Calculated properties

MS0 gives NiRhF6 (R-3, #148) (-1.2% biaxial strain in the (0001) plane) a largest spin moment on one atom of 1.794 μB. r2SCAN+rVV10 predicts that MoN2F4 (P-1) (+1.6% uniaxial strain along [100]) has a largest spin moment on one atom of 1.198 μB, an energy relative to the unstrained cell of 1.683 meV/atom and a uniaxial stress, positive in tension of 2.143 GPa.